First-principles data

Q: What does r2SCAN give for ZnCdSn2P2As2 (C2, monoclinic) (uniaxial strain ε = +3% along [001])?
A: The first-shell Sn bond distance (max.) is 2.618 Å and the mean strain normal to the load axis is -0.989 %.

Q: What does r2SCAN give for α-SnS (under biaxial strain of -0.75% in the (001) plane)?
A: The first-shell Sn bond distance (max.) is 2.644 Å and the lattice strain perpendicular to the (001) planes is 1.080 %.

Q: What does r2SCAN give for SnSi4Ge2C (Cm) (-1.5% biaxial strain in the (001) plane)?
A: The first-shell Sn bond distance (max.) is 2.623 Å and the lattice strain perpendicular to the (001) planes is 1.405 %.

Task: estimate the r2SCAN result for Sn5Ge4Si (Imm2) (at 2 GPa).
Answer: first-shell Sn bond distance (max.) 2.749 Å and ΔV/V_0 -3.309 %

Q: What does r2SCAN give for ordered Sn1.5Si1.5Pb (Amm2, orthorhombic)?
A: The first-shell Sn bond distance (max.) is 2.915 Å.

Q: What does r2SCAN give for CdSnZn2Te4 (C2/m) (+1% biaxial strain in the (010) plane)?
A: The first-shell Sn bond distance (max.) is 3.107 Å and the lattice strain perpendicular to the (010) planes is -0.834 %.

Task: estimate the HSE06 result for MgSnO3 (P21/m) (-1.6% uniaxial strain along [010]).
Answer: first-shell Sn bond distance (max.) 2.153 Å and mean strain normal to the load axis 0.433 %

Q: What does HSE06 give for SnTaNbO6 (Cm) (+1% biaxial strain in the (001) plane, other dimensions held) (remark: doubtful: two programs disagree under PBEsol)?
A: The first-shell Sn bond distance (max.) is 3.040 Å.

Task: estimate the r²SCAN+rVV10 result for SnBr2 (tin bromide) (C2/m, monoclinic) (external pressure of 6 GPa).
Answer: first-shell Sn bond distance (max.) 2.934 Å and ΔV/V_0 -15.35 %